Ba2SrSnO [Imma], electrons
functional: r2SCAN with spin–orbit coupling
remark: The undoped crystal's own electrons and holes change the coefficient by 10 μV/K or more up to 10¹⁹ per cm³ at 300 K, up to 10²⁰ at 600 K and up to 10²⁰ at 900 K, and the second set's often at heavier doping and lower temperature too. Those values, of which some even have their sign reversed, hang on the overlap, and on giving electrons and holes the same relaxation time. r2SCAN can close a real gap. HSE06 gives these bands no gap
Seebeck coefficient S at T = 600 K and doping concentration 1e+18 cm⁻³: 3 μV K⁻¹
Seebeck coefficient S at T = 600 K and doping concentration 1e+19 cm⁻³: -23 μV K⁻¹
Seebeck coefficient S at T = 600 K and doping concentration 1e+20 cm⁻³: -100 μV K⁻¹
Seebeck coefficient S at T = 600 K and doping concentration 1e+21 cm⁻³: -69 μV K⁻¹

hexagonal Rb₃As [#194], conduction electrons
functional: HSE06 with spin–orbit coupling
Seebeck coefficient S at T = 300 K and doping concentration 1e+18 cm⁻³: -254 μV K⁻¹
Seebeck coefficient S at T = 300 K and doping concentration 1e+19 cm⁻³: -96 μV K⁻¹
Seebeck coefficient S at T = 300 K and doping concentration 1e+20 cm⁻³: -29 μV K⁻¹

monoclinic InSbSe [#8]
functional: r2SCAN and r2SCAN+rVV10
static dielectric constant ε0: 17.9

Ag2GeTeO6 [R3], holes
functional: r2SCAN with spin–orbit coupling
remark: The undoped crystal's own electrons and holes change the coefficient by 10 μV/K or more up to 10¹⁸ per cm³ at 600 K and up to 10¹⁹ at 900 K, and the second set's often at heavier doping and lower temperature too. Those values, of which some even have their sign reversed, hang on the gap, and on giving electrons and holes the same relaxation time. r2SCAN usually makes a gap too narrow. HSE06 gives these bands a gap of 1.97 eV
Seebeck coefficient S at T = 600 K and doping concentration 1e+18 cm⁻³: 764 μV K⁻¹
Seebeck coefficient S at T = 600 K and doping concentration 1e+19 cm⁻³: 612 μV K⁻¹
Seebeck coefficient S at T = 600 K and doping concentration 1e+20 cm⁻³: 414 μV K⁻¹
Seebeck coefficient S at T = 600 K and doping concentration 1e+21 cm⁻³: 216 μV K⁻¹